Computed values

Q: What does OFR2 give for HfZr3Ni2Ge2Si2 [Cm, no. 8] (5 GPa)?
A: The density of electronic states g(E) within roughly 0.2 eV on either side of the Fermi level is 0.562 states/eV per atom.